Calculated properties

Formula  Symmetry  Case  Functional  Result
LiCuClBr  P3m1  (11-20) surface, film 7.8 angstroms in thickness  DFT-PBEsol  specific surface energy 0.1 J/m^2
NaAgH2F4  C2/m  (010) surface, film 5.3 angstroms in thickness  HSEsol  valence band maximum below the vacuum level 7.2 eV